Within r2SCAN with HSE06 band edges, a missing Na atom in Na₂BeB₂O₅ (#15) (remark: further charges may be stable) is found to have a 300 K emission peak width (FWHM) for capture of a CBM electron by the 0 charge state of 0.97 eV.

Within r2SCAN with HSE06 band edges, Mo on As's site in NaHf2(AsO4)3 (R-3c) is found to have a FWHM at 300 K of the luminescence from hole capture by a centre of charge 0 of 0.86 eV.